| Formula | Space group | Case | Theory | Remark | Formation energy E_f [eV] |
|---|---|---|---|---|---|
| YScInAl | F-43m | neutral Sc vacancy (V_Sc), vs. pure elements, 32 atoms/cell | DFT-HSE06 | doubtful: it includes the strain energy of another functional's geometry | 1.42 |
| Zr7TaC4N4 | Pm | neutral N vacancy (V_N) (site 3 of 4), vs. pure elements, 32 atoms/cell | MACE-MPA-0 (machine-learned potential) | - | 2.51 |
| K2NiF6 | Fm-3m | neutral F vacancy (V_F), vs. pure elements, 36 atoms/cell | DFT-HSE06 | - | 1.40 |
| Al7P2As5 | I-4m2 | neutral interstitial P (P_i), vs. pure elements, 70 atoms/cell | DFT-HSE06 | - | 3.05 |
| K2Hg2SO3Cl4 | P21/m | neutral S-on-Hg antisite (S_Hg) (next to 2 Cl), vs. pure elements, 24 atoms/cell | DFT-PBEsol | - | 2.63 |
| Mg3NbCo8 | P3m1 | neutral Mg vacancy (V_Mg) (next to 12 Co and 4 Mg), vs. pure elements, 36 atoms/cell | PET-OMat-S (machine-learned potential) | - | 2.32 |
| Pd5Au2Ag | Pbam | neutral Pd vacancy (V_Pd) (site 2 of 3), vs. pure elements, 32 atoms/cell | MS-B86bl | doubtful: it includes the strain energy of another functional's geometry | 1.26 |
| PtSeTe | C2/m | neutral Pt vacancy (next to 3 Se and 3 Te), 36-atom cell, from the pure elements | r2SCAN-L | doubtful: it includes the strain energy of another functional's geometry | 1.75 |
| GaSb | P42/mnm | neutral Ga-on-Sb antisite (Ga_Sb), supercell size: 32 atoms, chemical potential limit: Ga-rich | DFT (LDA) | doubtful: it includes the strain energy of another functional's geometry | 1.04 |
| Mg2IrAl3 | P63/mmc | neutral Al-on-Mg antisite, 36-atom cell, from the pure elements | MACE-MPA-0 (machine-learned potential) | - | 0.49 |
| SrY2Te4 | P2/m | neutral H interstitial, 28-atom cell, from the pure elements | MACE-MPA-0+D3(BJ) (machine-learned potential) | - | 0.63 |
| Ta5Nb3C2N2 | P3m1 | neutral Ta vacancy (site 3 of 5), 48-atom cell, from the pure elements | r2SCAN+SOC | - | 2.76 |
| Li4SrBi2 | R-3m | neutral Li vacancy (V_Li) (6-fold site), vs. pure elements, 49 atoms/cell | DFT-r2SCAN | - | 1.38 |
| SnGeSeTe | R3m | neutral Te-on-Sn antisite, 28-atom cell, from the pure elements | MACE-MPA-0 (machine-learned potential) | - | 1.24 |
| La2Pd4Zn3In | P-4m2 | neutral La-on-Pd antisite (site 1 of 3), 30-atom cell, from the pure elements | PET-MAD-S 1.6 (machine-learned potential) | - | 2.35 |
| Ag2AlAsS4 | P1 | neutral S vacancy (V_S) (site 2 of 4), vs. pure elements, 32 atoms/cell | DFT-PBEsol | - | 1.49 |